Computed values

lithium calcium bismuth oxide (LiCa2BiO) in P4/mmm, no. 123 by MACE-MPA-0 (machine-learned potential) -> formation energy -1.66 eV/atom
Pb4At5I3 in Cm, no. 8 by rVV10 -> formation energy -0.80 eV/atom
HfZrW4 intermetallic in F-43m, no. 216 by TPSS -> formation energy -0.14 eV/atom
Al5N2P3 in Imm2, no. 44 by HSE06 -> formation energy -0.82 eV/atom
potassium lead tin chloride (K2PbSnCl6) in R3, no. 146 by LDA -> formation energy -1.60 eV/atom
In2SeS in P2/m, no. 10 by r²SCAN -> formation energy -0.67 eV/atom
Ca2CdAl7 intermetallic in P4mm, no. 99 by r2SCAN+SOC -> formation energy -0.24 eV/atom
Zr2Pd3Ag intermetallic in P4mm, no. 99 by LDA -> formation energy -0.66 eV/atom
K2SeI4 in I4/mmm, no. 139 by LAK -> formation energy -1.08 eV/atom
α-lead(II) fluoride in Pnma, no. 62 by LDA -> formation energy -2.51 eV/atom [expt.: formation enthalpy = -676.97 kJ/mol (alpha, 298.15 K)]
Ta5Pt3 intermetallic in Cmmm, no. 65 by LDA (remark: doubtful: it includes the strain energy of another functional's geometry) -> formation energy -0.46 eV/atom
CdSc4C2S in P-6m2, no. 187 by PBEsol -> formation energy -0.93 eV/atom
Ta2CO in P3m1, no. 156 by r²SCAN -> formation energy -0.95 eV/atom
In6SeS3 in Pm, no. 6 by N12 -> formation energy -0.25 eV/atom
Ti4CuAl3 intermetallic in P3m1, no. 156 by SevenNet-l3i5 (machine-learned potential) -> formation energy -0.14 eV/atom
rubidium potassium sulfide (Rb3KS2) in P-4m2, no. 115 by WC -> formation energy -1.06 eV/atom